First-principles data

Task: estimate the HSE06-D3(BJ)//r2SCAN+rVV10 with a CCSD(T) cluster correction result for the etch step (*O)SiF3 + HCl(g) → *OH + SiClF3(g) (HCl breaking the last Si-O back bond; once the site has reacted with 2 HF) on amorphous SiO2 with 1.4 free OH per nm² (at the Si that starts bonded to F at 1.56, F at 1.57, F at 1.58 and O at 1.59 Å, whose 1.59 Å bond breaks, 1.45 nm² cell) (remark: r2SCAN+rVV10 missed its lab check on barriers; one patch of a glass that a learned potential made; one site of one small amorphous model; the surface is metastable, as it has a lower form).
Answer: forward barrier from the adsorbed state 1.52 eV, saddle-point energy relative to the separated-reactant asymptote 1.16 eV, reverse barrier from the adsorbed products 0.98 eV and overall energy barrier (largest increase from any state to a subsequent one, including desorption) 1.52 eV